Calculated properties

N_O + H near the interface of amorphous HfO₂ on amorphous In₃GaZn₂O₈, 6.4 Å into the a-In₃GaZn₂O₈ from interface 1; HISS (remark: one site in one model; shallow levels aren't counted; the passivant doesn't stay bonded at the defect; includes a wider rearrangement of the stack; a more oxidized form may be more stable; its depth differs with its charge); stable charge state at the a-In₃GaZn₂O₈ VBM: 6 e